Computed values

compound & symmetry & case & method & result \\
\hline
Al2 Ni1 Rh3 & #123 & - & LDA & net magnetization 0.3 μB/atom \\
B2BrI5 & Pm & at 4 GPa & HSE06+D3 & calculated E$_{gap}$ 3.0 eV \\
C1 N2 Sn1 & #194 & - & PBEsol & elastic constant C$_{33}$ 126.0 GPa; elastic constant C$_{44}$ 17.99 GPa; Voigt-Reuss-Hill Poisson ratio ν$_{VRH}$ 0.365; polycrystalline P-wave velocity 4.601 km s⁻¹; v$_{t}$ (polycrystal) 2.119 km s⁻¹; θ$_{D}$ from the mean sound velocity 281.5 K \\
In1 Nb1 Ti2 & #123 & - & optB88-vdW & electronic density of states near the Fermi level (within about 0.2 eV) 1.031 states/eV per atom; mean Fermi velocity ⟨v$_{F}$⟩ 3.155 10⁵ m/s \\